Simulation summary

[r²SCAN + a Boltzmann-Landauer line model] polycrystalline MnP-type NiSi interconnect line with no liner, aspect ratio 2, 295 K, diffuse walls, grain length = line width (remark: not checked against measurements; some of the line model's inputs missed their lab checks): resistivity from phonon scattering = 9.15 μΩ cm, resistivity added by wall scattering (10 nm wide trench) = 9.29 μΩ cm, resistivity added by wall scattering (20 nm wide trench) = 4.47 μΩ cm
[r²SCAN] amorphous InGaO_x (In/Ga = 2/1), O atom (bonded to 4 In; to 5 In without the defect; 2.90 Å from the defect) at interstitial H (charge +1; as a hydroxyl; nearest metals In at 2.6 Å, In at 2.6 Å, In at 2.9 Å, In at 3.2 Å and Ga at 3.4 Å) (remark: not checked against measurements; a learned potential made the glass; without the cell's charged background, about 0.2 eV higher per unit of positive charge; with the core hole its sign may differ): initial-state O 1s core-level binding energy shift relative to the O average in the defect-free film = -0.31 eV, initial-state O 1s core-level binding energy shift relative to the same atom in the defect-free structure = -0.29 eV
[HSE06 on r²SCAN geometries] amorphous InGaZnO4 of low density (5.24 g/cm³), O atom (bonded to 2 In and 1 Ga; 3.84 Å from the defect) at an O vacancy holding one H (charge -1; as H on metal; the missing O was bonded to 1 In, 1 Ga and 1 Zn; nearest metals Zn at 1.6 Å, Ga at 2.1 Å, In at 2.7 Å, In at 3.6 Å and In at 3.7 Å) (remark: such values missed their lab check; a learned potential made the glass; metals trap two of the electrons, and in HSE06 such forms are almost never as stable as charge +1; includes a lasting rearrangement of the glass): ¹⁷O NMR quadrupolar coupling parameter C_Q = 5.23 MHz
[r²SCAN] wurtzite GaN (P63mc), Co on Ga's site, net spin 5 μB at charge +1 and 4 μB at charge 0 (remark: such barriers missed their lab check, and real ones can be far lower): classical electron capture barrier at charge +1 from the configuration coordinate diagram = 2.25 eV, classical barrier for hole capture at charge state 0 (configuration-coordinate diagram) = 0.03 eV, nonradiative hole capture barrier in the Marcus approximation, charge state 0 before capture = 0.03 eV
[HSE06 ΔSCF on r²SCAN geometries] a-In–Ga–Zn–O with cation ratio In:Ga:Zn = 2:1:3, quenched, defect-free, sample ID 1 (remark: such values missed their lab check; a learned potential made the glass): change in mean BE(O 1s) − mean BE(In 3d) vs. crystalline In2O3 = 0.02 eV, offset of the mean oxygen 1s minus gallium 2p binding-energy difference from the crystalline beta-Ga2O3 value = -0.41 eV, change in mean BE(O 1s) − mean BE(Zn 2p) vs. crystalline ZnO = -0.37 eV
[r²SCAN ΔSCF on r²SCAN+rVV10 geometries] O-covered Ir(111) (0.25 ML, fcc sites, 2×2), N atom (bonded to 2 C and Ti, and to Ir of the surface; one of 2 alike) of intact adsorbed Ti(NMe2)4, adsorbed at an areal density of 0.98/nm² (remark: its lab check passed, but had no case like this; partly dissociated, with a bond stretched by over 18%): N 1s core-level binding energy relative to E_F (calibrated against one experimental peak) = 397.68 eV
[r²SCAN+rVV10 on rev-vdW-DF2 geometries] one Sr atom on free-standing pristine monolayer 1H-TaS2 (remark: not checked against measurements; noisy, as this method makes the sheet falsely magnetic): permeation barrier across the sheet, referenced to the landing site = 6.80 eV
[ωB97M-V//ωB97X-D3(BJ)] gaseous Hf(EtCp)(NMe2)2, name: bis(dimethylamido)(ethylcyclopentadienyl)hafnium (remark: not checked against measurements): vertical ionization energy = 5.33 eV, adiabatic ionisation energy to the rearranged cation = 4.87 eV